{"compound": "substitutional Cl on the O site in amorphous In-Ga-O (In:Ga = 1:5)", "system": "charge +1, as a chloride ion, with Cl bonded to Ga at 2.24 Å, Ga at 2.39 Å", "method": "r2SCAN meta-GGA", "remark": "a learned potential made the glass", "highest harmonic wavenumber of the defect's atoms, with the host held [cm-1]": 283, "Bader charge of that Cl [e]": -0.57}
{"compound": "F occupying the oxygen site in a-InGaZnO4 cooled from the melt at 270 K/ps", "system": "+1 charge state, F as fluoride coordinated to one Zn (2.04 Å) and two In (2.33, 2.35 Å)", "method": "r2SCAN meta-GGA", "remark": "a learned potential made the glass", "highest harmonic wavenumber of the defect's atoms, with the host held [cm-1]": 321, "Bader charge of that F [e]": -0.80}